At the HSE06 on r²SCAN geometries level, an O atom (bonded to 1 In, 1 Ga and 1 Zn; to 1 In and 2 Ga without the defect; 2.22 Å from the defect) at an O vacancy (charge +2; the missing O was bonded to 3 In and 1 Zn; nearest metals Zn at 1.7 Å, In at 2.2 Å, In at 2.3 Å, Ga at 3.1 Å and Ga at 3.3 Å) in InGaZnO4 (amorphous) (remark: such values missed their lab check; a learned potential made the glass; includes a lasting rearrangement of the glass) shows a C_Q(¹⁷O) of -4.49 MHz.